Compound, Symmetry, Theory, Result
PdPt7Bi2P2, #139, HSE06, calculated band gap 0.00 eV
Pt2CdZn, #123, r2SCAN, plasma frequency 7.19 eV; rms Fermi velocity 11.6 ×10⁵ m/s; resistivity times mean free path 11.6 ×10⁻¹⁶ Ω m²; lowest plasma frequency 6.77 eV; highest plasma frequency 7.96 eV; resistivity times mean free path along best axis 9.72 ×10⁻¹⁶ Ω m²
Mg2Rh4AlGe, #123, r2SCAN, interband ε2 (0.5 eV) 21; interband ε2 (0.75 eV) 19; interband ε2 (1 eV) 21; interband ε2 (1.25 eV) 24; interband ε2 (1.5 eV) 23; interband ε2 (2 eV) 18
Sc2Ag4Zn3, #69, r2SCAN, interband ε2 (0.5 eV) 71; interband ε2 (0.75 eV) 48; interband ε2 (1 eV) 33; interband ε2 (1.25 eV) 27; interband ε2 (1.5 eV) 18; interband ε2 (2 eV) 14